MnTa2O7 (manganese tantalum oxide) (space group Cm, No. 8) by DFT-r2SCAN -> largest spin moment on one atom 2.840 μB
MoVSe4 (molybdenum vanadium selenide) (space group P-6m2, No. 187) by DFT-HSE06 -> largest spin moment on one atom 1.278 μB